{"formula": "Ho2Al intermetallic", "sg": "Pnma", "case": "(101) face, Ho termination above Al and 2 Ho", "xc": "r²SCAN", "surface energy σ [J/m^2]": 1.23}
{"formula": "Sr2AlGeP (001)", "sg": "P21/m", "case": "Sr termination above Ge", "xc": "r2SCAN+rVV10", "surface energy σ [J/m^2]": 0.71}